Within r2SCAN+rVV10, a Fd-3m Fe3O4(110)/P42/mnm MnF2(100) stack is found to have a minimum atom–atom distance between film and substrate of 1.97 Å and an interface dipole of -0.0885 eV.
Within r2SCAN+rVV10, an I4/mcm CuAl2(110)/P42/nmc ZrO2(001) stack is found to have a minimum atom–atom distance between film and substrate of 1.79 Å and an interface dipole of 0.716 eV.
I4/mmm Hf3Te2(001) on P-3m1 La2O2S(0001) was studied in r2SCAN+rVV10, where its minimum atom–atom distance between film and substrate equals 3.38 Å and its interface dipole equals -0.113 eV.
Within r2SCAN+rVV10, Pnma IrSi(101) on Fm-3m CaO(100) is found to have a minimum atom–atom distance between film and substrate of 1.71 Å and an interface dipole of 3.22 eV.
Within r2SCAN+rVV10, a Pnma PtSi(011)/P21/c GeS2(001) stack is found to have a minimum atom–atom distance between film and substrate of 2.08 Å and an interface dipole of -0.335 eV.
a Fm-3m Au(111)/P2/c InNbO4(110) stack, lattice match 2 was studied in r2SCAN+rVV10, where its minimum atom–atom distance between film and substrate equals 2.32 Å and its interface dipole equals 0.0670 eV.
a Pnma Co2Si(001)/P42/mcm AgTaF6(110) stack was studied in r2SCAN+rVV10, where its minimum atom–atom distance between film and substrate equals 2.06 Å and its interface dipole equals -1.97 eV.
I4/mmm ZrAl3(001) on Fm-3m CaF2(111) was studied in r2SCAN+rVV10, where its minimum atom–atom distance between film and substrate equals 2.21 Å and its interface dipole equals 1.61 eV.
Within r2SCAN+rVV10, a Pm-3m ScPt3(110)/Fm-3m Na2O(110) stack, lattice match 4 is found to have a minimum atom–atom distance between film and substrate of 1.97 Å and an interface dipole of 1.37 eV.
Within r2SCAN+rVV10, Im-3m Ta(100) on Fm-3m BaSe(100) is found to have a minimum atom–atom distance between film and substrate of 2.80 Å and an interface dipole of 1.50 eV.
a Fm-3m Pt(111)/C2/m NiPS3(001) stack was studied in r2SCAN+rVV10, where its minimum atom–atom distance between film and substrate equals 2.26 Å and its interface dipole equals 0.379 eV.
Within r2SCAN+rVV10, a P63/mmc Ru(10-10)/P63/mmc SrAgP(10-12) stack, lattice match 2 is found to have a minimum atom–atom distance between film and substrate of 2.32 Å and an interface dipole of 1.64 eV.